K6Na6Bi3Sb [Cm] | PET-OMat-S (machine-learned potential) | formation energy -0.4 eV per atom
RhPtPd2Ga2, thin film exposing the (110) face, ~7 Å thick, indexed on the ordered crystal's axes | HSE06 | average DOS within approximately ±0.2 eV of the Fermi level 0.386 states/eV per atom